Computed values

BiBr3, free-standing 2D crystal by PBE+D3 -> valence band maximum below the vacuum level 7.24 eV
CuPt-ordered InGaP2 in R3m, (11-20) surface, 6.1 Å film by PBEsol+D3(BJ) -> valence band maximum below the vacuum level 5.36 eV
PbSn2O3 in Pmmn, free-standing 2D crystal, 2 layers by HSE06@PBE -> valence band maximum below the vacuum level 4.98 eV
ZrSSe in P3m1, sheet, 3 layers by HSE06@PBE -> valence band maximum below the vacuum level 6.30 eV